Computed values

r2SCAN run on low-density non-crystalline InGaZnO4 (mass density 5.24 g/cm³), O atom (bonded to 1 In, 1 Ga and 1 Zn; 3.97 Å from the defect) at interstitial H (charge -1; as a hydroxyl; nearest metals Ga at 2.3 Å, Zn at 2.6 Å, Ga at 2.7 Å, Ga at 3.0 Å and In at 3.6 Å) (remark: not checked against measurements; a learned potential made the glass; metals trap two of the electrons, and in HSE06 such forms are almost never as stable as charge +1; without the cell's charged background, about 0.2 eV higher per unit of positive charge; with the core hole its sign may differ) finished: initial-state ΔBE(O 1s) vs. the O mean in the defect-free film = 0.12 eV, O 1s binding energy shift without final-state effects, relative to the same atom in the absence of the defect = 0.12 eV